Calculated properties

SrCa2O3 (P-3m1, trigonal), pressure: 2 GPa | rSCAN | calculated band gap: 4.0 eV
In4P3Bi (P-43m) | GGA-PBEsol | volume: 28 Å³/atom